DFT results

Within PBEsol on HSE06 geometries, In on Si's site next to Sn on Si's site in diamond cubic Si (Fd-3m) (charge 0, spin 1/2, about C3v symmetry, nucleus: Si with 3 Si at 2.34 to 2.35 Å and 1 Sn at 2.52 Å, 2.52 Å from the atom with the most spin, mean of 3 alike) is found to have a Voronoi spin population of the atom of 0.025 electrons.